| Crystal | System | Functional | Remark | Bader charge of the reacting Si atom at the transition state [e] | Bader charge of the reacting H atom at the transition state [e] |
|---|---|---|---|---|---|
| methylated amorphous SiO2 with 2.8 × 10¹⁴ Si-CH3/cm² and 1.4 × 10¹⁴ OH/cm² (SiOCH model) | reaction C8H18O3P* + H* → OctPO3H2 at a full inhibitor layer of octylphosphonic acid (bound by OctPO3H2 + OH* → PC8H18O3* + H2O; 0.7 per nm²), 1.45 nm² cell | r²SCAN+rVV10 | crowded by its periodic images; one patch of a glass that a learned potential made; the saddle may be that of another motion; the slab may have a lower form | 3.34 | 0.62 |